First-principles data

HSE06 hybrid DFT predicts that RbYCdN<sub>2</sub> (P-4m2) has a computed direct band gap of 2.088 eV.